Al2Ga2Zn4CaLi in C222
functional: r2SCAN+D3(BJ)
enthalpy of formation: -0.19 eV/atom

Cu2BaP2 in I4/mmm
functional: optB88-vdW
enthalpy of formation: -0.59 eV/atom

Mg3Ba2Ge in R-3m
functional: PBEsol
enthalpy of formation: -0.24 eV/atom

ZrBa2GeO6 in Fm-3m
functional: mBEEF
enthalpy of formation: -3.02 eV/atom

MgBe3Se4 in P-43m
functional: HSE06
remark: doubtful: it includes the strain energy of another functional's geometry
enthalpy of formation: -0.98 eV/atom

TiWN in C2/m
functional: r2SCAN
enthalpy of formation: -0.78 eV/atom

NbW in Cmmm
functional: PET-OMat-S (machine-learned potential)
enthalpy of formation: -0.03 eV/atom

Al2STe2 in Imm2
functional: SCAN+rVV10
enthalpy of formation: -0.72 eV/atom

ZrMo3Se8 in P-3m1
functional: HSE06
remark: doubtful: it includes the strain energy of another functional's geometry
enthalpy of formation: -0.62 eV/atom

SbAsO4 in I4_1/a
functional: PBEsol
enthalpy of formation: -1.25 eV/atom

AgPdSc2 in Fm-3m
functional: WC
enthalpy of formation: -0.62 eV/atom

Mg2Cd4Se5Te in Cm
functional: HSE06
enthalpy of formation: -0.92 eV/atom

Ru2BaSb2 in I4/mmm
functional: HSE06
enthalpy of formation: -0.58 eV/atom

In2Au2MgSr in P-3m1
functional: LDA
enthalpy of formation: -0.55 eV/atom

ZnCdMg2Te4 in R3m
functional: LDA
remark: doubtful: it includes the strain energy of another functional's geometry
enthalpy of formation: -0.48 eV/atom

PdLaGeP in P4/nmm
functional: r2SCAN+D3(BJ)-ATM
enthalpy of formation: -1.09 eV/atom

Co5As in Cmmm
functional: rMS-RPBEl
remark: doubtful: it includes the strain energy of another functional's geometry
enthalpy of formation: -0.01 eV/atom

GaCuV4 in Cmmm
functional: r2SCAN
enthalpy of formation: -0.02 eV/atom

Bi2GaIn in P3m1
functional: LDA
enthalpy of formation: 0.08 eV/atom

Ga2AlAs3 in C2221
functional: LDA
enthalpy of formation: -0.39 eV/atom

InRbPH in P6_3mc
functional: PBEsol
enthalpy of formation: -0.30 eV/atom

CuAg9 in P4/mmm
functional: LDA
remark: doubtful: it includes the strain energy of another functional's geometry
enthalpy of formation: 0.05 eV/atom

V4AuSiC2 in P-6m2
functional: PET-MAD-S 1.6 (machine-learned potential)
enthalpy of formation: -0.53 eV/atom

Pd2V2Hf in Cmcm
functional: r2SCAN
enthalpy of formation: -0.28 eV/atom